Calculated properties

AlCl$_{2}$* → AlCl* + Cl* on Cu(111); harmonic transition-state theory on r2SCAN+rVV10//rev-vdW-DF2 (remark: the same calculation in rev-vdW-DF2 missed its lab check on barriers); log10 of the forward rate constant in s⁻¹ (200 °C): 9.9; log10 of the forward rate constant in s⁻¹ (300 °C): 10.4; log10 of the forward rate constant in s⁻¹ (400 °C): 10.7; log10 of the backward rate constant in s⁻¹ (300 °C, per site at unit coverages): 11.2
bare (100)-oriented silicon surface with asymmetric dimers in a primitive (2×2) pattern, O atom (bonded to C, and to Si of the surface; O-C 1.31 Å, O-surface Si 1.83 Å) of intact adsorbed W(CO)6, adsorbate coverage of 0.85 per nm²; HSE06 ΔSCF on r2SCAN+rVV10 geometries (remark: its lab check passed, but had no case like this; at best metastable, as a reacted form is lower; less sure, as electrons probably drifted into a level that the hole pulls down); core-level O 1s binding energy (from the vacuum level of the adsorbate-free surface, calibrated to one measured line): 537.23 eV
amorphous Al2O3 with 7.2 OH per nm², inhibitor layer of butylamine (bound by BuNH2 + OH* → C4H10N* + H2O), 1.11 nm² cell, 0.9 molecules per nm²; r2SCAN+rVV10 (remark: one patch of a glass that a learned potential made; some protons have moved; the slab has a lower form); mean length of the N-Al bonds to the surface: 2.11 Å; mean Bader charge of a molecule's largest adsorbed fragment: 0.02 e; change in the cell's dipole moment from the uninhibited surface (positive if its positive end points outward): 0.31 e Å
amorphous ZrSiO4, reaction Si-O + H2O → Si-OH + H-O of one molecule with one Si-O bond, at one 1.67 Å bond picked for a low transition state, with the attacked Si bonded to 4 O, and the leaving O to 1 Si and 2 Zr at angles of 98° and 105° to the bond; r2SCAN on r2SCAN+rVV10 geometries (remark: not checked against measurements; a learned potential made the glass; other bonds change too; the search is unsure in glasses with a metal); energy of the molecule beside the bond before it reacts (relative to the free gas and the empty glass): -0.53 eV
neutral loss of I from rearranged gaseous CH$_{2}$I$_{2}$⁺ yielding the fragment ion CH$_{2}$I⁺; ωB97M-V//ωB97X-D3(BJ) (remark: not checked against measurements); dissociation energy at 0 K: 1.35 eV
gaseous Rh(EtCp)(CO), name: carbonyl(ethylcyclopentadienyl)rhodium; r2SCAN-D4//ωB97X-D3(BJ) (remark: not checked against measurements; lacks the spin-orbit correction); anion vertical detachment energy: 1.82 eV
a 5-atom Ta cluster on bare tetragonal W2N(001), of the β-Mo2N type, unreacted with the surface; PBEsol (remark: the same calculation in r2SCAN+rVV10 missed its lab check; rests on an intact structure that is metastable against reacting with the surface; the surface is metastable, as it has a lower form); energy of the heaped or upright form less the flat-lying form: 0.29 eV
gas-phase reaction SeHI → Se + HI; ωB97M(2)//PBE0-D3(BJ) (remark: not checked against measurements; the products need a change of spin); activation enthalpy at 298 K (one step): 221.0 kJ/mol
non-crystalline In-Zn oxide of metal composition In:Zn = 1:1, O atom (bonded to 3 In and 1 Zn; 3.64 Å from the defect) at an O vacancy holding one H (charge +1; as H on metal; the missing O was bonded to 3 In and 1 Zn; nearest metals In at 2.0 Å, In at 2.3 Å, In at 2.5 Å, Zn at 2.6 Å and Zn at 2.6 Å); r2SCAN (remark: such values missed their lab check; a learned potential made the glass); quadrupole coupling C_Q of ¹⁷O: 2.00 MHz; field-gradient asymmetry η: 0.53
Mo in Im-3m, Cd on Mo's site; r2SCAN + defect scattering theory; residual resistivity in the dilute limit: 5.91 μΩ cm per at.%
pseudomorphic Nb on Al(111); PBEsol (remark: the same calculation in r2SCAN+rVV10 missed its lab check on wetting); energy per atom to add monolayer 1 from the unstrained bulk metal (negative if it wets): 0.68 eV; energy per atom to add monolayer 2 from the unstrained bulk metal: 0.09 eV; energy per atom to add monolayer 3 from the unstrained bulk metal: 0.18 eV; change in surface energy from the first monolayer, against the bulk metal: 1.56 J/m²; energy per atom to bury the first monolayer under the substrate's top layer: -0.88 eV
wurtzite aluminium nitride in P6$_{3}$mc, diffusion of Al-site Fe via Al vacancies, path: the lowest for long-range travel within one plane, charge -3; r2SCAN (remark: a rival form or path lies close; the supercell may bias an open shell's anisotropy; not checked against measurements); slope of the migration barrier with tensile biaxial strain in the (001) plane: 161 meV/%; slope of the migration barrier with tensile strain under uniaxial stress along [100] (minimum over orientations): 8 meV/%; slope of the migration barrier with tensile strain under uniaxial stress along [100] (maximum over orientations): 156 meV/%
TaCl$_{3}$ surface species on an Al$_{3}$Ta(110) slab with aluminum termination; detailed balance with unit sticking on r2SCAN+rVV10//rev-vdW-DF2 (remark: the same calculation in rev-vdW-DF2 missed its lab check on binding energies); log10 of the desorption rate constant in s⁻¹ (200 °C): -23.9; log10 of the desorption rate constant in s⁻¹ (300 °C): -16.8; log10 of the desorption rate constant in s⁻¹ (400 °C): -11.9
substrate-free Hf$_{0.5}$Zr$_{0.5}$O$_{2}$ film with a thickness of 8 cation layers, cut parallel to the (011) plane of the polar Pca21 crystal, polar axis c, Hf and Zr in alternate planes, at -1.5% biaxial strain, with 1 × (OH⁻ added on the positive face and H⁺ added on the negative face) per 36 Å² cell; r2SCAN+rVV10 (remark: not checked against measurements); effective coordination number in cation layer 1 (counted from the polarization's positive face): 5.6; effective coordination number in cation layer 2 (counted from the polarization's positive face): 6.5; effective coordination number in cation layer 3 (counted from the polarization's positive face): 6.8; effective coordination number in cation layer 4 (counted from the polarization's positive face): 6.7; effective coordination number in cation layer 5 (counted from the polarization's positive face): 6.7; effective coordination number in cation layer 6 (counted from the polarization's positive face): 6.7
the gas-phase dissociative ionization e⁻ + SnMe3Br → SnMe3 + Br⁺ + 2 e⁻; ωB97M-V//ωB97X-D3(BJ) (remark: not checked against measurements); thermochemical threshold energy at 0 K: 15.36 eV
one additional O atom incorporated in an amorphous Ru$_{70}$Ta$_{30}$ matrix, in one cell, at the highest saddle of the easiest endless path, with nearby atoms Ta 2.00, Ru 2.03, Ru 2.07, Ta 2.55 Å away; r2SCAN (remark: a learned potential made the glass); imaginary vibrational frequency of O in the fixed host (lowest of three modes): 265 cm⁻¹; vibrational frequency of O in the fixed host (middle of three modes): 469 cm⁻¹; vibrational frequency of O in the fixed host (highest of three modes): 561 cm⁻¹
clean TiN (100) facet, reaction Ru(tmm)(CO)3 → Ru(tmm)(CO)2* + CO* (Ru(tmm)(CO)3 = tricarbonyl(trimethylenemethane)ruthenium) at a full inhibitor layer of trichloro(propyl)silane (bound by Si(nPr)Cl3 → SiC3H7Cl2* + Cl*; 1.7 per nm²), in-plane cell area 1.78 nm²; optB88-vdW//r2SCAN+rVV10 (remark: not checked against measurements; from a constrained structure, not a true saddle); transition-state energy (relative to the separated reactants): 0.30 eV; activation barrier (from the adsorbed state): 1.50 eV; shift of the transition-state energy by the inhibitor (inhibited less uninhibited surface, each at its best site): 0.87 eV
the gas-phase dissociation BCl(NEtMe)⁺ → BCl + NEtMe⁺ (rearranged); ωB97M-V//ωB97X-D3(BJ) (remark: not checked against measurements); dissociation energy at 0 K: 2.60 eV
reaction Ni(cyclo[CCHCHCHCH])(CH2CHCH2)* → Ni(CH2CHCH2)* + cyclo[CCHCHCHCH]* on Ni-terminated δ-Ni2Si(100) (axes b < a < c); harmonic transition-state theory on optB88-vdW//rev-vdW-DF2 (remark: the same calculation in rev-vdW-DF2 missed its lab check on barriers); log10 of the forward rate constant in s⁻¹ (200 °C): 7.3; log10 of the forward rate constant in s⁻¹ (300 °C): 8.3; log10 of the forward rate constant in s⁻¹ (400 °C): 9.0; log10 of the backward rate constant in s⁻¹ (300 °C, per site at unit coverages): 12.6
amorphous multicomponent oxide with In, Ga and Zn cations in a mole ratio of 2:1:2, O atom (bonded to 2 Ga and 1 Zn; 3.49 Å from the defect) at an O vacancy holding one H (charge -1; as H on metal; the missing O was bonded to 1 In, 1 Ga and 1 Zn; nearest metals Ga at 1.8 Å, Zn at 2.0 Å, In at 2.5 Å, Zn at 3.0 Å and Zn at 3.3 Å); LAK on r2SCAN geometries (remark: such values missed their lab check; a learned potential made the glass; it may ionize in a larger cell; metals trap two of the electrons, and in HSE06 such forms are almost never as stable as charge +1; includes a lasting rearrangement of the glass; the sign means little, as η is near 1); quadrupole coupling C_Q of ¹⁷O: -3.84 MHz
bare NiSi(010), in the setting Pnma, whose b is the shortest axis, reaction RuO4 → RuO3* + O*, 1.13 nm² cell, gas at 10 Pa; transition-state theory on r2SCAN+rVV10 (remark: this method missed its lab check on sticking probabilities; a higher saddle may lie on the way; a structure isn't fully relaxed; other bonds change too; the adsorbed molecule has a nearly broken bond; the slab has a lower form); log10 of the net rate per site in s⁻¹, ignoring competing reactions (150 °C): 4.3; log10 of the net rate per site in s⁻¹, ignoring competing reactions (250 °C): 4.3; log10 of the net rate per site in s⁻¹, ignoring competing reactions (350 °C): 4.2; log10 of the net rate per site in s⁻¹, ignoring competing reactions (450 °C): 4.2
clean Ru(0001), band of the wag of NH2 bonded to N and Ru (one mode per cell) at the reacting site after the step N2H4 → NHNH2* + H* (N2H4 dissociates at a bond to H), 1.0 nm² per periodic cell; r2SCAN+rVV10 (remark: not checked against measurements; the product may have lower forms); infrared intensity (per cell, field normal to the surface): 22 km/mol
amorphous InGaZnO4 of low density (4.75 g/cm³), metal with a share of the trapped electrons at an O vacancy holding one H (charge -1; with two electrons trapped on metals); r2SCAN ΔSCF (remark: not checked against measurements; a learned potential made the glass; some sites may ionize in a larger cell; some sites aren't minima in HSE06; most sites are probably less stable than at charge +1); scatter (1σ) of the core-level Ga 2p binding-energy shift (over 5 sites where that is Ga): 0.39 eV
Rh atom dissolved interstitially in amorphous Mo$_{2}$C, largest interstitial voids as initial sites, relaxed, arithmetic mean over sites; r2SCAN (remark: a learned potential made the glass); Bader charge of Rh (at rest): -0.56 e; Bader volume of Rh (at rest): 15.8 Å³; magnetic moment of Rh (at rest): 0.0 μB; distance from Rh to its nearest atom (at rest): 2.15 Å